Simulation summary

crystal	symmetry	theory	result
LaBiAl2O6	R3	HSE	theoretical Eg^dir 4.82 eV; bandgap calculated with spin–orbit coupling (SOC) 4.09 eV; ρ 7.60 g/cm^3; energy above the lowest-energy combination of other phases 45 meV per atom
YSeCl	Pmmn	r2SCAN+D4	net magnetization 0.0 μ_B/atom
WZnMg₂N₄	Pmn2₁	HSE	theoretical Eg^dir 4.45 eV; bandgap calculated with spin–orbit coupling (SOC) 4.33 eV
Zr2S	Pnnm	r2SCAN+rVV10	ρ 6.41 g/cm^3; energy above the lowest-energy combination of other phases -11 meV per atom; energy of cohesion 6.30 eV/atom; density of states at the Fermi energy 0.55 per eV per atom